r2SCAN-D4//ωB97X-D3(BJ) run on the gas-phase dissociative ionization e⁻ + HfCp2H → HfCp2⁺ + H + 2 e⁻ (remark: not checked against measurements) finished: thermochemical onset at 0 K = 8.66 eV
PBE0-D3(BJ)//ωB97X-D3(BJ) run on ion-pair production in the gas phase (e + W(CO)4(N2) → N2⁺ + W(CO)4⁻ + e) (remark: not checked against measurements) finished: thermochemical onset at 0 K = 14.80 eV
B2GP-PLYP-D3(BJ)//ωB97X-D3(BJ) run on gas-phase ion-pair formation e⁻ + MgCp(NHMe) → Mg(NHMe)⁺ + Cp⁻ + e⁻ (remark: not checked against measurements) finished: thermochemical onset at 0 K = 8.75 eV
PBE0-D3(BJ)//ωB97X-D3(BJ) run on gas-phase dissociative ionization e⁻ + Zr(SMe)4 → Zr(SMe)3 + SMe⁺ + 2 e⁻ (remark: not checked against measurements) finished: thermochemical onset at 0 K = 12.74 eV
CCSD(T)//ωB97X-D3(BJ) run on the gas-phase dissociative electron attachment e⁻ + SOI2 → SI2 + O⁻ (remark: not checked against measurements) finished: thermochemical onset at 0 K = 2.38 eV
ωB97M-V//ωB97X-D3(BJ) run on the gas-phase dissociative ionization e⁻ + Y(OH)2 → Y(OH)⁺ + OH + 2 e⁻ (remark: not checked against measurements) finished: thermochemical onset at 0 K = 11.04 eV
r2SCAN-D4//ωB97X-D3(BJ) run on dissociative electron ionisation of isolated Si(O)H2 to Si(O)H⁺ + H + 2e⁻ (cation rearranged) (remark: not checked against measurements) finished: thermochemical onset at 0 K = 9.95 eV
B2GP-PLYP-D3(BJ)//ωB97X-D3(BJ) run on gas-phase dissociative ionization e⁻ + HfCl3(OSiMe3) → HfCl2(OSiMe3)⁺ (rearranged) + Cl + 2 e⁻ (remark: not checked against measurements) finished: thermochemical onset at 0 K = 11.78 eV
r2SCAN-D4//ωB97X-D3(BJ) run on gas-phase negative ion formation via e⁻ + RuF(CO) → Ru(CO) + F⁻ (remark: not checked against measurements) finished: thermochemical onset at 0 K = 1.13 eV
PBE0-D3(BJ)//ωB97X-D3(BJ) run on the gas-phase ion-pair formation e⁻ + HfCl3(SMe) → HfCl2(SMe)⁺ (rearranged) + Cl⁻ + e⁻ (remark: not checked against measurements) finished: thermochemical onset at 0 K = 8.89 eV
B2GP-PLYP-D3(BJ)//ωB97X-D3(BJ) run on dissociative ionization of gaseous Mo(C6H6)(CO)2 by electron impact to give Mo(CO)2 + C6H6⁺ + 2 e⁻ (remark: not checked against measurements; a ground state's spin is unsure) finished: thermochemical onset at 0 K = 12.43 eV
ωB97M-V//ωB97X-D3(BJ) run on gas-phase dissociative ionization e⁻ + GaCpMe → GaMe⁺ + Cp + 2 e⁻ (remark: not checked against measurements) finished: thermochemical onset at 0 K = 8.99 eV
PBE0-D3(BJ)//ωB97X-D3(BJ) run on the gas-phase dissociative ionization e⁻ + ZrCl4(PH3) → ZrCl4 + PH3⁺ + 2 e⁻ (remark: not checked against measurements) finished: thermochemical onset at 0 K = 10.17 eV
PBE0-D3(BJ)//ωB97X-D3(BJ) run on gas-phase dissociative electron attachment e⁻ + SbMe2(NHMe) → SbMe2⁻ + NHMe (remark: not checked against measurements) finished: thermochemical onset at 0 K = 1.60 eV
r2SCAN-D4//ωB97X-D3(BJ) run on the gas-phase ion-pair formation e⁻ + HfCpCl3 → HfCl3⁺ + Cp⁻ + e⁻ (remark: not checked against measurements) finished: thermochemical onset at 0 K = 10.40 eV
B2GP-PLYP-D3(BJ)//ωB97X-D3(BJ) run on the gas-phase ion-pair formation e⁻ + RuCpH → RuH⁺ + Cp⁻ + e⁻ (remark: not checked against measurements; a ground state's spin is unsure) finished: thermochemical onset at 0 K = 10.43 eV
B2GP-PLYP-D3(BJ)//ωB97X-D3(BJ) run on gas-phase dissociative ionization e⁻ + GaMe(AsH3) → Ga(AsH3)⁺ + CH3 + 2 e⁻ (remark: not checked against measurements) finished: thermochemical onset at 0 K = 7.91 eV
PBE0-D3(BJ)//ωB97X-D3(BJ) run on gas-phase dissociative ionization e⁻ + Ti(MeCp)Cl3 → TiCl3⁺ + MeCp + 2 e⁻ (remark: not checked against measurements) finished: thermochemical onset at 0 K = 12.08 eV
B2GP-PLYP-D3(BJ)//ωB97X-D3(BJ) run on gas-phase dissociative ionization e⁻ + PHMe → PMe + H⁺ + 2 e⁻ (remark: not checked against measurements) finished: thermochemical onset at 0 K = 16.69 eV
ωB97M-V//ωB97X-D3(BJ) run on the gas-phase dissociative electron attachment e⁻ + iPr-amd → (CH3)2CHNC(CH3)N + iPr⁻, parent molecule: the neutral radical of the N,N'-diisopropylacetamidinato ligand (remark: not checked against measurements) finished: thermochemical onset at 0 K = 3.43 eV
B2GP-PLYP-D3(BJ)//ωB97X-D3(BJ) run on dissociative electron attachment to gas-phase W(CO)5(N2) producing W(CO)4(N2)⁻ and CO (remark: not checked against measurements) finished: thermochemical onset at 0 K = 0.01 eV
PBE0-D3(BJ)//ωB97X-D3(BJ) run on gas-phase dissociative ionization e⁻ + MeSH → CH3 + SH⁺ + 2 e⁻, parent molecule: methanethiol (remark: not checked against measurements) finished: thermochemical onset at 0 K = 13.47 eV
PBE0-D3(BJ)//ωB97X-D3(BJ) run on electron-induced heterolytic cleavage CF3CH2OH → OCH2CF3⁺ + H⁻ with isomerization of the cation in the gas phase, parent molecule: 2,2,2-trifluoroethanol (remark: not checked against measurements) finished: thermochemical onset at 0 K = 11.68 eV
ωB97M-V//ωB97X-D3(BJ) run on dissociative electron attachment to gas-phase FeOCl yielding FeO⁻ + Cl (remark: not checked against measurements; a ground state's spin is unsure; spin-contaminated) finished: thermochemical onset at 0 K = 2.37 eV
r2SCAN-D4//ωB97X-D3(BJ) run on gas-phase dissociative ionization e⁻ + ZnMe2(py) → ZnMe2 + pyridine⁺ + 2 e⁻, py: pyridine (remark: not checked against measurements) finished: thermochemical onset at 0 K = 9.22 eV
PBE0-D3(BJ)//ωB97X-D3(BJ) run on gas-phase dissociative ionization e⁻ + Fe(dmbd) → Fe + dmbd⁺ + 2 e⁻, dmbd: 2,3-dimethylbutadiene (remark: not checked against measurements) finished: thermochemical onset at 0 K = 9.35 eV
B2GP-PLYP-D3(BJ)//ωB97X-D3(BJ) run on ion-pair production in the gas phase (e + MoCl(CO)4 → CO⁺ + MoCl(CO)3⁻ + e) (remark: not checked against measurements) finished: thermochemical onset at 0 K = 11.42 eV
PBE0-D3(BJ)//ωB97X-D3(BJ) run on gas-phase ion-pair formation e⁻ + HfMeCl → HfMe⁺ + Cl⁻ + e⁻ (remark: not checked against measurements) finished: thermochemical onset at 0 K = 8.02 eV
PBE0-D3(BJ)//ωB97X-D3(BJ) run on gas-phase electron-impact dissociative ionization PbOCl + e⁻ → O⁺ + PbCl + 2e⁻ (remark: not checked against measurements) finished: thermochemical onset at 0 K = 16.47 eV
CCSD(T)//ωB97X-D3(BJ) run on the gas-phase dissociative electron attachment e⁻ + LaOCl → LaO⁻ + Cl (remark: not checked against measurements) finished: thermochemical onset at 0 K = 3.77 eV
r2SCAN-D4//ωB97X-D3(BJ) run on the gas-phase dissociative ionization e⁻ + MoCl2(CO) → MoCl2⁺ + CO + 2 e⁻ (remark: not checked against measurements; a ground state's spin is unsure) finished: thermochemical onset at 0 K = 9.83 eV
CCSD(T)//ωB97X-D3(BJ) run on the gas-phase dissociative electron attachment e⁻ + TaHCl2 → TaHCl⁻ + Cl (remark: not checked against measurements; a ground state's spin is unsure) finished: thermochemical onset at 0 K = 3.81 eV